A neutral platinum vacancy (V_Pt) (site 2 of 3) in InPt₄La₂Si₃ (P4̄m2) (supercell size: 30 atoms, reference: pure elements) was studied in HSE (remark: doubtful: it includes the strain energy of another functional's geometry), where its defect formation energy equals 2.07 eV.
Within HSE06+D3(BJ), a neutral tungsten vacancy (V_W) in ReW₂NbSe₈ (Imm2) (supercell size: 24 atoms, reference: pure elements) (remark: doubtful: it includes the strain energy of another functional's geometry) is found to have a defect formation energy of 5.45 eV.
Within MACE-MPA-0 (machine-learned potential), a neutral nickel vacancy (V_Ni) in ZnNi₂Sc (P4/mmm) (supercell size: 32 atoms, reference: pure elements) is found to have a defect formation energy of 1.03 eV.
A neutral Zr vacancy in Cs2ZrSe3 (Cmcm) (24-atom cell, from the pure elements) was studied in r²SCAN, where its defect formation energy equals 7.57 eV.
A neutral Te vacancy (site 1 of 3) in Ga8Te3Se4S (Pm) (32-atom cell, from the pure elements) was studied in r²SCAN+rVV10, where its defect formation energy equals 2.58 eV.
Neutral oxygen in an interstitial position (Oᵢ) in ZnCs₂S₂ (Ibam) (supercell size: 30 atoms, reference: pure elements) was studied in r²SCAN+D3(BJ)-ATM, where its defect formation energy equals -0.95 eV.
Within PET-MAD-S 1.6 (machine-learned potential), a neutral germanium vacancy (V_Ge) in CaLi₂Ge (Fm3̄m) (supercell size: 64 atoms, reference: pure elements) is found to have a defect formation energy of 3.53 eV.
A neutral carbon vacancy (V_C) (site 1 of 4) in SnSi₅C₄Ge₂ (Pmm2) (supercell size: 48 atoms, reference: pure elements) was studied in HSE (remark: doubtful: it includes the strain energy of another functional's geometry), where its defect formation energy equals -0.79 eV.
A neutral tellurium vacancy (V_Te) (next to 1 Cd and 3 Zn) in Zn₃Cd₃S₄Te₂ (Cm) (supercell size: 36 atoms, reference: pure elements) was studied in GGA-PBEsol, where its defect formation energy equals 1.93 eV.
A neutral Sb vacancy (3-fold site) in KSb2Se4 (P-1) (28-atom cell, from the pure elements) was studied in GGA-PBEsol, where its defect formation energy equals 1.99 eV.
Within PET-OMat-S (machine-learned potential), a neutral rhodium-on-tellurium antisite (Rh_Te) (site 1 of 2) in PtRhLa₄Te₂ (P2/m) (supercell size: 32 atoms, reference: pure elements) is found to have a defect formation energy of 2.77 eV.
Within HSE, a neutral magnesium vacancy (V_Mg) (next to 2 Bi, 4 Mg and 6 Sn) in BiSn₅Mg₆ (C2/m) (supercell size: 24 atoms, reference: pure elements) (remark: doubtful: it includes the strain energy of another functional's geometry) is found to have a defect formation energy of 0.36 eV.
A neutral oxygen vacancy (V_O) in GaCoB₂O₆ (R3̄) (supercell size: 40 atoms, reference: pure elements) was studied in r²SCAN+rVV10, where its defect formation energy equals 5.70 eV.
A neutral Rh vacancy in Ti4Rh3 (R-3) (28-atom cell, Rh-rich) was studied in HSE (remark: doubtful: it includes the strain energy of another functional's geometry), where its defect formation energy equals 2.38 eV.
Within DFT-LDA, a neutral Ag-on-Pt antisite (next to 2 Ag, 2 Hf and 8 Pt) in HfPt6Ag (P4/mmm) (32-atom cell, from the pure elements) (remark: doubtful: it includes the strain energy of another functional's geometry) is found to have a defect formation energy of 0.46 eV.
A neutral cadmium-on-zinc antisite (Cd_Zn) in Zn₂CdMg₂Se₅ (I4̄m2) (supercell size: 30 atoms, reference: pure elements) was studied in r²SCAN, where its defect formation energy equals 0.14 eV.